Simulation summary

At the GGA-PBEsol level, Sr2CoB2O6 (C2/m) shows a minimum first-shell distance around B of 1.379 angstrom and a longest B–X distance (X = first-shell neighbor) of 1.392 angstrom.